Computed values

r2SCAN predicts that PtLi$_{2}$Br$_{6}$ (space group Fm$\bar{3}$m, cubic) has a formation energy per atom of -0.9 eV atom⁻¹.
r2SCAN+rVV10 predicts that C4H10Br2CuN10 (space group P-1) (remark: doubtful) has a m$_{e}$* of 6.04 m_e.
r2SCAN gives SnSiO$_{3}$ (space group Cmcm, orthorhombic) a volumetric mass density of 5.516 g/cm³, a mean nearest-neighbour distance of 1.875 Å, an a-axis lattice constant of 2.745 Å, a lattice parameter b of 12.21 Å, a unit-cell parameter c of 6.995 Å and a mean Sn-site bond distance (CN = 8) of 2.600 Å.
HSE06 predicts that Sc$_{2}$Se$_{2}$Te (space group Immm, orthorhombic) (+1% isotropic strain within the (001) plane) has a calculated band gap of 1.5 eV.